Simulation summary

We ran DD-PBE0 on HSE06 geometries on titanium incorporated on the hafnium sublattice in HfO$_2$ (space group Pca2$_1$) (charge +1, spin 1/2, about C1 symmetry, nucleus: Hf with 7 O at 2.02 to 2.22 Å, 3.16 Å from the atom with the most spin) (remark: hardly checked against measurements for such a metal; a lower, rearranged state exists; the electron may be partly the host's own; the isotropic part lacks core polarization) and found that its ¹⁷⁷Hf isotropic hyperfine parameter a$_{iso}$ is -4.81 MHz and its axial part (A∥ − A$_{iso}$)/2 of the ¹⁷⁷Hf hyperfine tensor is 0.20 MHz.